{"compound": "the gas-phase protolysis RuOF4 + (CH3)3CNH2 → RuO((CH3)3CNH)F3 + HF", "method": "ωB97M-V//ωB97X-D3(BJ)", "remark": "this method missed its lab check on transition metals' reaction enthalpies", "reaction enthalpy at 298 K [kJ/mol]": -99.8, "Gibbs energy of reaction at 100 °C and 1 bar [kJ/mol]": -89.9, "Gibbs energy of reaction at 200 °C and 1 bar [kJ/mol]": -86.9, "Gibbs energy of reaction at 300 °C and 1 bar [kJ/mol]": -84.0, "Gibbs energy of reaction at 400 °C and 1 bar [kJ/mol]": -81.2}
{"compound": "the gas-phase abstraction Ru(MeCp)2 + NH2 → Ru(cyclo[C(CH2)CHCHCHCH])(MeCp) + NH3", "method": "r2SCAN-D4//ωB97X-D3(BJ)", "remark": "the same calculation in ωB97M-V missed its lab check on transition metals' reaction enthalpies", "reaction enthalpy at 298 K [kJ/mol]": -65.5}
{"compound": "the gas-phase protolysis WO(NH2)3Cl + NH3 → WO(NH2)4 + HCl", "method": "ωB97M-V//ωB97X-D3(BJ)", "remark": "this method missed its lab check on transition metals' reaction enthalpies", "reaction enthalpy at 298 K [kJ/mol]": 99.5, "Gibbs energy of reaction at 100 °C and 1 bar [kJ/mol]": 99.3, "Gibbs energy of reaction at 200 °C and 1 bar [kJ/mol]": 99.0, "Gibbs energy of reaction at 300 °C and 1 bar [kJ/mol]": 98.5, "Gibbs energy of reaction at 400 °C and 1 bar [kJ/mol]": 97.8}
{"compound": "the gas-phase protolysis SiHCl2OCH3 + CH3OH → SiHCl(OCH3)2 + HCl", "method": "ωB97M-V//ωB97X-D3(BJ)", "reaction enthalpy at 298 K [kJ/mol]": -17.8, "Gibbs energy of reaction at 100 °C and 1 bar [kJ/mol]": -12.8, "Gibbs energy of reaction at 200 °C and 1 bar [kJ/mol]": -11.0, "Gibbs energy of reaction at 300 °C and 1 bar [kJ/mol]": -9.2, "Gibbs energy of reaction at 400 °C and 1 bar [kJ/mol]": -7.4}
{"compound": "ligand-exchange channel of the gas-phase Ti(CH3)Cl3 + SiH3N(CH3)2 reaction leading to Ti(N(CH3)2)Cl3 + SiH3CH3", "method": "ωB97M-V//ωB97X-D3(BJ)", "remark": "not checked against measurements", "reaction enthalpy at 298 K [kJ/mol]": -72.1, "Gibbs energy of reaction at 100 °C and 1 bar [kJ/mol]": -67.1, "Gibbs energy of reaction at 200 °C and 1 bar [kJ/mol]": -65.2, "Gibbs energy of reaction at 300 °C and 1 bar [kJ/mol]": -63.2, "Gibbs energy of reaction at 400 °C and 1 bar [kJ/mol]": -61.1}
{"compound": "the gas-phase ligand exchange SiH2I2 + SiH2I2 → SiHI3 + SiH3I", "method": "r2SCAN-D4//ωB97X-D3(BJ)", "remark": "not checked against measurements", "reaction enthalpy at 298 K [kJ/mol]": 1.7}
{"compound": "exchange reaction VCl4(g) + SiH(CH3)3(g) → VHCl3(g) + SiCl(CH3)3(g)", "method": "ωB97M-V//ωB97X-D3(BJ)", "remark": "not checked against measurements", "reaction enthalpy at 298 K [kJ/mol]": 4.5, "Gibbs energy of reaction at 100 °C and 1 bar [kJ/mol]": -5.8, "Gibbs energy of reaction at 200 °C and 1 bar [kJ/mol]": -8.7, "Gibbs energy of reaction at 300 °C and 1 bar [kJ/mol]": -11.6, "Gibbs energy of reaction at 400 °C and 1 bar [kJ/mol]": -14.6}
{"compound": "gas-phase abstraction from Si(CH3)4 by CF3 to form Si(CH2)(CH3)3 and CHF3", "method": "CCSD(T)//ωB97X-D3(BJ)", "reaction enthalpy at 298 K [kJ/mol]": -24.3}
{"compound": "gas-phase reaction Ru(C2H5)Cp(CO)2 + SiF(OH)(OSiH3)2 → Ru(OSiF(OSiH3)2)Cp(CO)2 + C2H6", "system": "second reactant: a molecular model of a silanol beside a fluoride; surface modeled: silica", "method": "PBE0-D3(BJ)//ωB97X-D3(BJ)", "remark": "not checked against measurements", "reaction enthalpy at 298 K [kJ/mol]": -22.8}
{"compound": "the gas-phase silylation SiH2I2 + Si2Cl6 → SiHI2SiCl3 + SiHCl3", "method": "ωB97M-V//ωB97X-D3(BJ)", "remark": "not checked against measurements", "reaction enthalpy at 298 K [kJ/mol]": -9.7, "Gibbs energy of reaction at 100 °C and 1 bar [kJ/mol]": -12.3, "Gibbs energy of reaction at 200 °C and 1 bar [kJ/mol]": -12.9, "Gibbs energy of reaction at 300 °C and 1 bar [kJ/mol]": -13.4, "Gibbs energy of reaction at 400 °C and 1 bar [kJ/mol]": -14.0}
{"compound": "gas-phase silyl group transfer between HfI4 and SiH2Cl2 producing Hf(SiHCl2)I3 and HI", "method": "PW6B95-D3(BJ)//ωB97X-D3(BJ)", "remark": "not checked against measurements; an atom bridges the metal and another atom in the product", "reaction enthalpy at 298 K [kJ/mol]": 171.5}
{"compound": "the gas-phase protolysis Al(CH3)2Cl + HBr → Al(CH3)BrCl + CH4", "method": "CCSD(T)//ωB97X-D3(BJ)", "reaction enthalpy at 298 K [kJ/mol]": -157.2}
{"compound": "the gas-phase abstraction ScCl3 + GeH3 → ScCl2 + GeH3Cl", "method": "CCSD(T)//ωB97X-D3(BJ)", "remark": "the same calculation in ωB97M-V missed its lab check on transition metals' reaction enthalpies", "reaction enthalpy at 298 K [kJ/mol]": 109.2}